Computed values

[DFT-LDA] HfW2Si6 [C2/m, No. 12], in the W2MoSi6 lattice: calculated band-gap energy = 0.0 eV
[r²SCAN+rVV10] C15 ZrV2 [Fd-3m], -3.6% biaxial strain in the (001) plane: calculated band-gap energy = 0.0 eV; vs observed: unstrained ZrV2 (Fd-3m): band gap 0 eV (a metal, no gap)
[HSE06@PBE] AlGaAs2 [P3m1, No. 156], in the GaAlP2 lattice: calculated band-gap energy = 1.8 eV
[DFT-LDA] monoclinic GaInO3 [C2/m, No. 12], under 5 GPa: calculated band-gap energy = 1.6 eV; vs observed: GaInO3 (β-Ga2O3 type, C2/m) at ambient pressure: band gap 3.3 eV (approximate)